interstitial O at the asymmetric 31° grain boundary (-5 -3 4)/(-3 2 1) in θ-CuAl2, site ranked 46 of 88 from the most stable by a learned potential, 0.91 solute atoms per nm² by DFT-r2SCAN -> shortest O-Al distance 1.82 Å, Voronoi volume of the O solute 11.2 Å³